Calculated properties

HfCu (Cmcm), (130) surface / r²SCAN+rVV10 / E_surf 2.10 J m-2
Fe2CoAl (Pmmm), double counting: fixed, bands: r2scan, kelvin: 600 / r²SCAN+DMFT at 600 K with a fixed double counting, paramagnetic, with an assumed rate for phonons / electrical resistivity at 600 K from dynamical mean-field theory 129.9 uOhm cm / S(600 K) from paramagnetic DMFT -2 μV K⁻¹